Calculations on Be2SnGeP4 (I-4) with SevenNet-l3i5+D3(BJ) (machine-learned potential) yield a V/N of 18.3 Å³ per atom.